an antiparallel bilayer of HfS2 midway between AbC AcB and AbC BaC stacking, at +4% biaxial strain, sites lettered from the bottom, anions in capitals by optB86b-vdW (remark: not checked against measurements; sensitive to the choice of valence shells) -> total energy minus that of the AbC AcB-stacked structure 13.05 meV per unit cell, interlayer distance between facing atomic planes 3.127 Å